Simulation summary

Calculations on a neutral missing N atom (next to 3 Si) in tetragonal ordered Ge₀.₅Si₂.₅N₄ (I-4, tetragonal) (supercell size: 28 atoms) with DFT-LDA yield a calculated widest gap near the Fermi level of 1.536 eV and a calculated gap between filled and empty levels of 0.000 eV. Calculations on monoclinic BiCdS₂Br (C2/m, monoclinic) with PBE0@PBE yield a calculated widest gap near the Fermi level of 3.245 eV and a calculated gap between filled and empty levels of 3.245 eV. Calculations on an In substitutional on Si (next to 4 Si) in cubic ordered Si₀.₆₂₅Ge₀.₃₇₅ (P-43m, cubic) (5% In doping) with r2SCAN meta-GGA yield a calculated widest gap near the Fermi level of 0.599 eV and a calculated gap between filled and empty levels of 0.000 eV. Calculations on rhombohedral ordered Mg₀.₄Cd₀.₂Zn₀.₄O (R3m, rhombohedral) with HSEsol yield a calculated widest gap near the Fermi level of 2.005 eV and a calculated gap between filled and empty levels of 2.005 eV. Calculations on a neutral In-on-P antisite defect (next to 2 Al, 1 Ga and 1 In) in monoclinic AlGaInP₃ (Cm, monoclinic) (36-atom supercell, +1.6% in-plane biaxial strain, (100)-oriented in the ordered crystal's frame) with r2SCAN meta-GGA (remark: doubtful) yield a calculated widest gap near the Fermi level of 0.516 eV. With r2SCAN meta-GGA, we obtain for a neutral Al-on-Ga antisite in Cu2AlGaS4 (I-4) (32-atom cell) a calculated widest gap near the Fermi level of 1.797 eV and a calculated gap between filled and empty levels of 1.797 eV. With DFT (PBE), we obtain for F substituting for O in MgZnO2 (R-3m) (1 in 14) a calculated widest gap near the Fermi level of 2.081 eV and a calculated gap between filled and empty levels of 0.000 eV. Measurements on Mg0.5Zn0.5O (alloy) find a band gap of 4.5 eV (film, metastable solid solution). With r2SCAN meta-GGA, we obtain for Ge substituting for Si (site 1 of 2) in HfZrSi2O8 (I-4m2) (1 in 6) a calculated widest gap near the Fermi level of 5.164 eV and a calculated gap between filled and empty levels of 5.164 eV. With HSE06 hybrid DFT, we obtain for O substituting for F (next to 1 Hg) in Cs2HgF4 (I4/mmm) (under -1.5% of biaxial strain in the (001) plane (on the ordered crystal's own axes), 1 in 20) a calculated widest gap near the Fermi level of 2.006 eV, a calculated gap between filled and empty levels of 1.776 eV, a net spin moment of the cell of 1 μB and a largest spin moment on one atom of 0.469 μB. Calculations on Cd4SSe2Te (Pm) (under -1% of biaxial strain in the (001) plane (on the ordered crystal's own axes)) with DFT (PBEsol) yield a calculated widest gap near the Fermi level of 0.201 eV and a calculated gap between filled and empty levels of 0.201 eV. Calculations on rhombohedral GeBiSbS₄ (R3m, rhombohedral) with rev-vdW-DF2 yield a calculated widest gap near the Fermi level of 0.231 eV and a calculated gap between filled and empty levels of 0.231 eV. Calculations on a neutral S-on-Se antisite defect (next to 3 W) in monoclinic ordered W₀.₇₅Mo₀.₂₅S₁.₂₅Se₀.₇₅ (Pm, monoclinic) (supercell size: 24 atoms) with HSE06@PBE yield a calculated widest gap near the Fermi level of 1.458 eV and a calculated gap between filled and empty levels of 1.458 eV. Calculations on a neutral missing Te atom (site 2 of 4) in monoclinic ordered Ba₀.₅Sr₀.₅Ga₂Te₄ (C2, monoclinic) (supercell size: 28 atoms) with vdW-DF-cx yield a calculated widest gap near the Fermi level of 0.322 eV and a calculated gap between filled and empty levels of 0.322 eV. With DFT (PBEsol), we obtain for Mo2SSe2Te (P3m1) a calculated widest gap near the Fermi level of 0.454 eV and a calculated gap between filled and empty levels of 0.454 eV. Calculations on a neutral Ga-on-In antisite in InGaAl2N4 (P-42m) (32-atom cell) with r2SCAN meta-GGA yield a calculated widest gap near the Fermi level of 2.442 eV and a calculated gap between filled and empty levels of 2.442 eV. With HSE06 hybrid DFT, we obtain for rhombohedral Bi₂Se₃ a calculated widest gap near the Fermi level of 0.578 eV and a calculated gap between filled and empty levels of 0.578 eV. Experimentally, it has a band gap of 0.27 eV (tetradymite, 298 K).